Calculated properties

According to r2SCAN+rVV10, PbAuSe$_{3}$ [I4/mcm] has a density ρ of 8.48 g/cm³, a formation energy with respect to competing phases of 104 meV/atom, a cohesive energy of 3.20 eV/atom and a total density of states (TDOS) at E$_{F}$ of 0.03 per eV per atom. According to DFT (r2SCAN), CsHf$_{2}$N$_{3}$ [P$\bar{3}$m1] has a density ρ of 9.64 g/cm³, a formation energy with respect to competing phases of 3 meV/atom and a cohesive energy of 6.10 eV/atom. At the r2SCAN+rVV10 level, CdBrCl [Pnma] shows a density ρ of 4.78 g/cm³, a formation energy with respect to competing phases of 12 meV/atom and a cohesive energy of 2.60 eV/atom. According to DFT (r2SCAN), rocksalt lanthanum monosulfide [Fm$\bar{3}$m] has a density ρ of 5.56 g/cm³, a cohesive energy of 5.88 eV/atom and a total density of states (TDOS) at E$_{F}$ of 0.586 per eV per atom. In experiments on it, the density is 5.61 g/cm³ (x-ray) and the cohesive energy is 281.16 kcal/mol. According to r2SCAN+rVV10, Tl2Cd2O3 [C2/m] has a density ρ of 9.14 g/cm³, a formation energy with respect to competing phases of 190 meV/atom and a cohesive energy of 3.13 eV/atom. At the DFT-PBE level, SrCu$_{2}$Ga [R$\bar{3}$m] shows a density ρ of 5.53 g/cm³, a formation energy with respect to competing phases of -22 meV/atom, a cohesive energy of 3.08 eV/atom and a total density of states (TDOS) at E$_{F}$ of 0.50 per eV per atom. At the r2SCAN+rVV10 level, barium diuranate [I4/mmm] shows a density ρ of 8.35 g/cm³, a formation energy with respect to competing phases of 136 meV/atom and a cohesive energy of 6.69 eV/atom. At the DFT (r2SCAN) level, HfSnO$_{4}$ [Cmmm] shows a density ρ of 8.09 g/cm³, a formation energy with respect to competing phases of 26 meV/atom and a cohesive energy of 6.31 eV/atom. According to r2SCAN+rVV10, Ba$_{2}$ThC$_{6}$ [P2$_{1}$/c] has a density ρ of 5.40 g/cm³, a formation energy with respect to competing phases of 33 meV/atom, a cohesive energy of 6.53 eV/atom and a total density of states (TDOS) at E$_{F}$ of 0.20 per eV per atom. At the r2SCAN+rVV10 level, YBiO$_{4}$ [I4$_{1}$/amd] shows a density ρ of 6.50 g/cm³, a formation energy with respect to competing phases of 220 meV/atom and a cohesive energy of 5.11 eV/atom. According to DFT-PBE, PaTc [Pm-3m] has a density ρ of 13.43 g/cm³, a cohesive energy of 7.07 eV/atom and a total density of states (TDOS) at E$_{F}$ of 1.33 per eV per atom. At the DFT (r2SCAN) level, spinel cadmium aluminate [Fd$\bar{3}$m] shows a density ρ of 5.21 g/cm³, a formation energy with respect to competing phases of 28 meV/atom and a cohesive energy of 5.50 eV/atom. At the DFT (r2SCAN) level, Ra$_{2}$BaTiO$_{5}$ [P4/mmm] shows a density ρ of 7.56 g/cm³ and a cohesive energy of 5.68 eV/atom. According to r2SCAN+rVV10, CsSrAl$_{5}$Ge [P4/nmm] has a density ρ of 3.61 g/cm³, a formation energy with respect to competing phases of 9 meV/atom, a cohesive energy of 3.44 eV/atom and a total density of states (TDOS) at E$_{F}$ of 0.25 per eV per atom. According to DFT (r2SCAN), marcasite cobalt disulfide has a density ρ of 4.73 g/cm³, a formation energy with respect to competing phases of -25 meV/atom, a cohesive energy of 4.00 eV/atom and a total density of states (TDOS) at E$_{F}$ of 0.33 per eV per atom. Experimentally, CoS2 (cattierite, Pa-3) has a density of 4.82 g/cm³ (natural mineral, minor Ni and Fe). At the r2SCAN+rVV10 level, yttrium oxytelluride [I4/mmm] shows a density ρ of 5.91 g/cm³ and a cohesive energy of 6.68 eV/atom. According to r2SCAN+rVV10, cubic vanadium monocarbide has a density ρ of 5.90 g/cm³, a formation energy with respect to competing phases of 61 meV/atom, a cohesive energy of 6.89 eV/atom and a total density of states (TDOS) at E$_{F}$ of 0.53 per eV per atom. When it is measured, the density is 5.71 g/cm³ (cubic, theoretical (fully dense)) and the cohesive energy is 6.865 eV per atom (NaCl-type). According to DFT (r2SCAN), Ir$_{3}$In$_{2}$Ga$_{2}$ [P4/mmm] has a density ρ of 13.67 g/cm³, a cohesive energy of 4.92 eV/atom and a total density of states (TDOS) at E$_{F}$ of 0.16 per eV per atom. According to DFT-PBE, ThZn$_{2}$ [P6/mmm] has a density ρ of 9.29 g/cm³, a formation energy with respect to competing phases of 8 meV/atom, a cohesive energy of 3.11 eV/atom and a total density of states (TDOS) at E$_{F}$ of 1.04 per eV per atom. At the r2SCAN+rVV10 level, GaZrS$_{2}$ [R$\bar{3}$m] shows a density ρ of 4.66 g/cm³, a formation energy with respect to competing phases of 218 meV/atom, a cohesive energy of 4.95 eV/atom and a total density of states (TDOS) at E$_{F}$ of 0.40 per eV per atom. According to DFT (r2SCAN), potassium lanthanum sulfide [R$\bar{3}$m] has a density ρ of 3.45 g/cm³ and a cohesive energy of 4.87 eV/atom. At the DFT (r2SCAN) level, KAcMo$_{2}$O$_{8}$ [I$\bar{4}$] shows a density ρ of 5.23 g/cm³, a formation energy with respect to competing phases of -45 meV/atom and a cohesive energy of 5.84 eV/atom. At the DFT-PBE level, LaIr$_{3}$Zn$_{2}$ [P6/mmm] shows a density ρ of 13.18 g/cm³, a formation energy with respect to competing phases of 14 meV/atom, a cohesive energy of 5.18 eV/atom and a total density of states (TDOS) at E$_{F}$ of 0.77 per eV per atom. At the DFT (r2SCAN) level, ReO(PO$_{4}$) [P4/n] shows a density ρ of 6.00 g/cm³ and a cohesive energy of 5.45 eV/atom.